DFT results

Crystal & Case & Theory & Remark & Most-stable-site segregation energy, bulk NiAl same-site reference, negative when bound [eV] \\
\hline
Mg occupying the Ni sublattice at the Σ9 (221)[1-10] symmetric tilt boundary of CsCl-structured NiAl & 1.35 solute atoms per nm² & r²SCAN & not checked against measurements; a lower structure may exist & -0.63 \\